- tetragonal Zr2Pt2AlSb (I-42d, No. 122), with the lattice vectors of Zr2Ni2AlSb: HSE06 lowest optical phonon at the zone centre (negative if imaginary) 118.0 cm⁻¹
- monoclinic Ag2Ga2SSe3 (C2, No. 5), -0.8% (001) biaxial strain: r2SCAN lowest optical phonon at the zone centre (negative if imaginary) 22.32 cm⁻¹